Computed values

At the HSEsol level, ScHF2 (space group P4/mmm) shows a calculated smallest direct gap of 4.699 eV.
According to PBE, BaCaTi2O6 (space group Pm) (on the lattice of BaSrTi2O6) has a calculated smallest direct gap of 2.587 eV.
At the PBEsol level, ScTe (space group P63/mmc) (remark: doubtful: the average over energy may be far from the value at the Fermi level itself, and can even change the other way) shows a density of states within about 0.2 eV of the Fermi level of 0.564 states/eV per atom.
At the PBE+U level, monoclinic NiVP2O8 (space group P2_1/m) shows a volume of 12 Å³ per atom.
At the r2SCAN level, monoclinic SiGeAs2O (space group P2_1) shows an electron effective mass of 0.38 electron masses.
According to PET-OMAD-S (machine-learned potential), rhombohedral zinc germanium dinitride (space group R-3m) (+1.5% biaxial strain in the (10-10) plane, other dimensions held) has an energy relative to the unstrained cell of 6.717 meV/atom and a mean in-plane stress, positive in tension of 7.259 GPa.
At the r2SCAN level, InGaAs2 (space group Pm) (remark: doubtful: it includes the strain energy of another functional's geometry) shows a formation energy of -0.4 eV per atom.
According to GFN1-xTB (tight binding), orthorhombic intermetallic PdCu7 (space group Pmm2) has a lowest optical phonon at the zone centre (negative if imaginary) of 45.93 cm⁻¹.
According to PBE, Zr3GeO8 (space group P2/m) has a mean distance from the Zr site to its 6 nearest neighbours of 2.107 Å.
According to LDA, monoclinic lead hafnium titanium oxide (Pb3HfTi2O9) (space group Cm) has a volume of 13 Å³ per atom.
According to GW (G0W0 from PBEsol), hexagonal boron nitride (+2.4% biaxial strain in the (0001) plane) has a calculated band gap of 4.8 eV. Experiment gives unstrained BN (h-BN, P63/mmc) a band gap of 6.1 eV.
According to PBEsol, monoclinic Hf2CN (space group C2/m) (-3% uniaxial strain along [100], other dimensions held) has a mean distance to the nearest neighbour of 2.228 Å, a shortest distance from C to its first shell of neighbours of 2.207 Å and a longest distance from C to its first shell of neighbours of 2.286 Å.
According to PBE, monoclinic CSi3 (space group C2/m) has a density of states within about 0.2 eV of the Fermi level of 0.106 states/eV per atom.
At the WC level, orthorhombic cesium copper bromide (CsCu2Br3) (space group Cmcm) (on the lattice of CsCu2Cl3) (remark: doubtful: it relaxed to a cell whose proportions differ from the given one's by over 8%) shows a hole mass (harmonic mean over directions) of 1.145 m_e.
At the PBE+SOC level, trigonal zirconium molybdenum nitride (ZrMoN2) (space group P-3m1) (remark: doubtful) shows a density of states within about 0.2 eV of the Fermi level of 0.317 states/eV per atom.
At the r2SCAN level, orthorhombic HfGeTi2O8 (space group Pmm2) (on the lattice of HfZrTi2O8) shows a mean distance to the nearest neighbour of 1.939 Å and a mean distance from the Ge site to its 4 nearest neighbours of 1.926 Å.
At the rev-vdW-DF2 level, hexagonal indium gallium oxide (InGaO2) (space group P6_3/mmc) shows a density of 6.945 g/cm³, a mean distance to the nearest neighbour of 2.080 Å, a lattice constant a of 3.013 Å, a lattice constant c of 13.17 Å and a shortest distance from Ga to another atom of 2.016 Å.
According to EAM (force field), orthorhombic intermetallic CoPt3Cu3 (space group Imm2) (+2.25% biaxial strain in the (001) plane) has an energy relative to the unstrained cell of 10.74 meV/atom and a mean in-plane stress, positive in tension of 5.910 GPa.
According to PBE+U, TlVO2F2 (space group P21) has a largest spin moment on one atom of 0.000 μB.
At the PET-OMAD-S (machine-learned potential) level, B2 ruthenium monoaluminide (+1% uniaxial strain along [111]) shows an energy relative to the unstrained cell of 1.257 meV/atom and a uniaxial stress, positive in tension of 2.981 GPa.
According to r2SCAN, hexagonal yttrium monoaluminate (space group P6_3/mmc) has a hole mass (harmonic mean over directions) of 1.204 m_e.
At the PBEsol level, WMoN2 (space group P-3m1) (-0.5% biaxial strain in the (0001) plane) shows a strain normal to the (0001) plane of 0.318 %.
According to PBE, orthorhombic lutetium orthotantalate (space group Cmmm) (remark: doubtful: it includes the strain energy of another functional's geometry) has a formation energy of -3.1 eV per atom.
At the HSE06@PBE level, a two-dimensional (2D) nanosheet of germanium(II) selenide (on the lattice of GeS) shows an ionization energy of 4.4 eV.